{"compound": "bare Co(0001)", "system": "HfCl4 adsorbed on a full inhibitor layer of aniline (bound by aniline → C6H6N* + ½ H2; 2.0 per nm²), less one molecule per cell,, 1.47 nm² cell, gas at 10 Pa", "method": "transition-state theory on optB88-vdW//r2SCAN+rVV10", "remark": "not checked against measurements; with estimated vibrations", "log10 of the equilibrium fractional coverage by the intact molecule, ignoring reactions (250 °C)": 0.0}